Calculated properties

Nb₃Rh(110) (space group Fm3̄m, no. 225), 4.5 Å film
functional: BEEF-vdW
remark: doubtful: it includes the strain energy of another functional's geometry
surface energy γ: 2.19 J/m2